DFT results

HSE06-D3(BJ) on r²SCAN+rVV10 geometries predicts that a heterobilayer of HfSSe over ZrS$_{2}$, stacked AbC CaB, with atomic planes S, Hf, Se from the bottom up in the upper layer (sites lettered from the bottom, anions in capitals, strained to a common lattice) (remark: not checked against measurements) has an electrostatic potential jump from the vacuum below to the vacuum above of -19.4 mV. rev-vdW-DF2 predicts that ZrSSe over HfSe$_{2}$ (Se, Zr and S planes from the bottom up) at the AbC AbC/AbC BcA midpoint stacking (sites lettered from the bottom, anions in capitals, strained to a common lattice) (remark: not checked against measurements) has an electrostatic potential jump from the vacuum below to the vacuum above of 7.5 mV.